Calculated properties

Calculations on a Mo atom occupying an Al lattice site in sapphire (Al₂O₃) (μ_tot(q = 0) = 3 μB, μ_tot(q = -1) = 2 μB) with HISS + one-dimensional multiphonon theory with HSE06 coupling (remark: a lower electronic state was found; from an extrapolated curve; such values missed their lab check badly, and real capture can be far faster) yield an electron trapping cross-section at 300 K, direct multiphonon mechanism, trap charge 0 before capture of 4e-18 cm².

Calculations on a Hg atom occupying an In lattice site in bixbyite In₂O₃ (In site type: 6 × O at mean 2.19 Å, spin polarization 1 μB at q = 0 and 0 μB at q = -1) with r²SCAN + one-dimensional multiphonon theory with HSE06 coupling (remark: the host also self-traps holes; from an extrapolated curve; other routes probably dominate; such values missed their lab check badly, and real capture can be far faster) yield a direct multiphonon hole capture cross-section at 300 K, charge state -1 of 7.8e-15 cm².

Calculations on a Ni atom occupying a Ti lattice site in anatase TiO₂ [#141] (μ_tot(q = -1) = 1 μB, μ_tot(q = -2) = 2 μB) with DD-r²SCAN + one-dimensional multiphonon theory with HSE06 coupling (remark: the host also self-traps holes; from an extrapolated curve; other routes probably dominate; such values missed their lab check badly, and real capture can be far faster) yield a direct multiphonon hole capture cross-section at 300 K, charge state -2 of 2.1e-17 cm².

Calculations on the Al vacancy paired with a Mg atom occupying an Al lattice site in w-AlN (μ_tot(q = 0) = 2 μB, μ_tot(q = -1) = 3 μB) with r²SCAN + one-dimensional multiphonon theory with HSE06 coupling (remark: the spin is unsure; may be a broken-symmetry spin state; other routes probably dominate; such values missed their lab check badly, and real capture can be far faster) yield a direct multiphonon hole capture cross-section at 300 K, charge state -1 of 5.2e-15 cm².

With r²SCAN + one-dimensional multiphonon theory with HSE06 coupling, we obtain for a H interstitial defect paired with a Mg atom occupying a Hf lattice site in ZrHfO₄ [#7] (μ_tot(q = 0) = 1 μB, μ_tot(q = -1) = 0 μB, q = 0 in a metastable atomic configuration) (remark: one charge is never the lowest (negative U); the host also self-traps holes; from an extrapolated curve; such values missed their lab check badly, and real capture can be far faster) a direct multiphonon hole capture cross-section at 300 K, charge state -1 of 5e-17 cm².

Calculations on Al on Zn's site next to a vacancy of In in InGaZnO4 [P2/m] (with its cations ordered, on the In site with 6 O neighbours at a mean 2.19 Å, net spin 2 μB at charge 0 and 1 μB at charge -1) with HISS + one-dimensional multiphonon theory with HSE06 coupling (remark: one charge is never the lowest (negative U); the same atoms are lower as another defect; the spin is unsure; other routes probably dominate; such values missed their lab check badly, and real capture can be far faster) yield a direct multiphonon hole capture cross-section at 300 K, charge state -1 of 2e-16 cm².

With HISS + one-dimensional multiphonon theory with HSE06 coupling, we obtain for a H interstitial defect in 3C-SiC (μ_tot(q = 0) = 1 μB, μ_tot(q = -1) = 0 μB, q = 0 in a metastable atomic configuration) (remark: one charge is never the lowest (negative U); such values missed their lab check badly, and real capture can be far faster) an electron trapping cross-section at 300 K, direct multiphonon mechanism, trap charge 0 before capture of 1.7e-16 cm².

Calculations on La on Zr's site in monoclinic ZrO2 [P21/c] (net spin 1 μB at charge 0 and 0 μB at charge -1) with DD-r²SCAN + one-dimensional multiphonon theory with HSE06 coupling (remark: the same atoms are lower as another defect; the host also self-traps holes; from an extrapolated curve; near or past the s-wave limit, so it only shows fast capture; such values missed their lab check badly, and real capture can be far faster) yield a direct multiphonon hole capture cross-section at 300 K, charge state -1 of 1.2e-13 cm².

Calculations on a Bi atom occupying a Zn lattice site in B4 ZnO (μ_tot(q = +2) = 1 μB, μ_tot(q = +1) = 0 μB) with HSE06 + one-dimensional multiphonon theory (remark: other routes probably dominate; such values missed their lab check badly, and real capture can be far faster) yield an electron trapping cross-section at 300 K, direct multiphonon mechanism, trap charge +2 before capture of 4.4e-19 cm², an electron trapping cross-section at 150 K, direct multiphonon mechanism, trap charge +2 before capture of 8.7e-20 cm², an electron trapping cross-section at 450 K, direct multiphonon mechanism, trap charge +2 before capture of 3.3e-18 cm², a C_n (300 K, direct multiphonon capture, defect charge q = +2 before capture) of 1e-11 cm³/s and an activation energy of the electron capture cross-section near 300 K, charge state +2 of 0.11 eV.

With HISS + one-dimensional multiphonon theory with HSE06 coupling, we obtain for a Sn atom occupying a Hf lattice site in zircon-type HfSiO₄ (μ_tot(q = 0) = 0 μB, μ_tot(q = -1) = 1 μB) (remark: one charge is never the lowest (negative U); such values missed their lab check badly, and real capture can be far faster) an electron trapping cross-section at 300 K, direct multiphonon mechanism, trap charge 0 before capture of 4.7e-16 cm².

With HISS + one-dimensional multiphonon theory with HSE06 coupling, we obtain for W on Hf's site next to interstitial H in monoclinic HfO2 [P21/c] (net spin 2 μB at charge -1 and 1 μB at charge -2, in a metastable form at charge -1) (remark: such values missed their lab check badly, and real capture can be far faster) an electron trapping cross-section at 300 K, direct multiphonon mechanism, trap charge -1 before capture of 3.2e-18 cm².

With DD-r²SCAN + one-dimensional multiphonon theory with HSE06 coupling, we obtain for Os on Ti's site in tetragonal SrTiO3 [I4/mcm] (net spin 3 μB at charge +1 and 2 μB at charge 0) (remark: the carrier changes its orbital on the way; depends on the cell's size; may include a distortion of the host itself; from an extrapolated curve; such values missed their lab check badly, and real capture can be far faster) an electron trapping cross-section at 300 K, direct multiphonon mechanism, trap charge +1 before capture of 1.6e-14 cm².